First-principles data

We ran r²SCAN on TiFeAs (space group P4/nmm) and found that its volume per atom is 14 A^3/atom.

We ran r2SCAN+rVV10 on ordered Cs0.5Rb0.5PbSb (space group P3m1, No. 156) and found that its volume per atom is 41 A^3/atom.

We ran r²SCAN on YCoZnGe2 (space group Pmma, No. 51) and found that its volume per atom is 17 A^3/atom.

When Tb3CuSnS7 (space group P6_3, No. 173) is calculated with r²SCAN, the volume per atom is 21 A^3/atom.

When Ti3Co2In (space group P4/mmm, No. 123) is calculated with r²SCAN, the volume per atom is 15 A^3/atom.

When WNiRh6 (space group C2/m, No. 12) is calculated with r²SCAN, the volume per atom is 14 A^3/atom.

When Rh5In7 (space group I4mm, No. 107) is calculated with r²SCAN, the volume per atom is 20 A^3/atom.

We ran r²SCAN on Sr3Zn4Al2 (space group C2/m, No. 12) and found that its volume per atom is 25 A^3/atom.

When Ca4Mg3Cu2 (space group C2/m, No. 12) is calculated with r²SCAN, the volume per atom is 28 A^3/atom.

When C16H18NO3P (space group P-1, No. 2) is calculated with r2SCAN+rVV10, the volume per atom is 9 A^3/atom.

We ran r²SCAN on LaNi2Rh3 (space group P6/mmm, No. 191) and found that its volume per atom is 16 A^3/atom.

We ran r²SCAN on La2NiSi (space group P2_1/m, No. 11) and found that its volume per atom is 25 A^3/atom.

We ran r²SCAN on CeRhGe3 (space group I4mm, No. 107) and found that its volume per atom is 20 A^3/atom.

We ran r2SCAN+rVV10 on Rb8Bi2Se (space group Immm, No. 71) and found that its volume per atom is 44 A^3/atom.

When Sr3MgIn2 (space group P4/mmm, No. 123) is calculated with r²SCAN, the volume per atom is 34 A^3/atom.

We ran r²SCAN on Y3Cu7Al2 (space group R-3m) and found that its volume per atom is 16 A^3/atom.

We ran r²SCAN on FePd2Pt (space group P4/mmm) and found that its volume per atom is 14 A^3/atom.

When MnNi9Zn2 (space group P4/mmm) is calculated with r²SCAN, the volume per atom is 11 A^3/atom.

We ran r²SCAN on La3SnO3 (space group C2/m, No. 12) and found that its volume per atom is 23 A^3/atom.

When NiPtP (space group Pmn2_1, No. 31) is calculated with r²SCAN, the volume per atom is 14 A^3/atom.

When Sr3GaBi (space group C2/m, No. 12) is calculated with r2SCAN+rVV10, the volume per atom is 37 A^3/atom.

We ran r²SCAN on SrNi2Al3 (space group Cmcm, No. 63) and found that its volume per atom is 17 A^3/atom.

We ran r²SCAN on TaMnPt2 (space group P4/mmm, No. 123) and found that its volume per atom is 15 A^3/atom.

When SrIrPdGe2 (space group P4/nmm) is calculated with r²SCAN, the volume per atom is 19 A^3/atom.